According to r2SCAN+SOC, a neutral Ta-on-Nb antisite (next to 2 As and 4 P) in TaNb3AsP3 in Pmm2 (32-atom cell) has a near-Fermi-level density of states (DOS, window half-width ≈ 0.4 eV) of 0.208 states/eV per atom. At the DFT (PBEsol) level, a (001)-oriented film of hafnium oxide (t ≈ 8 Å, outermost Hf atoms replaced with Ge) shows a VBM depth below vacuum of 7.0 eV. At the PBEsol0 level, MoCr₂Ge₆(001) surface in C222, No. 21 (film thickness 6.7 Å) (remark: doubtful) shows a workfunction of 4.2 eV. According to DFT (PBE), a neutral H interstitial in Ge3Si3N8 in P-6 (28-atom cell) has a computed maximum gap around the Fermi energy of 2.833 eV and a computed occupied-unoccupied gap of 0.000 eV.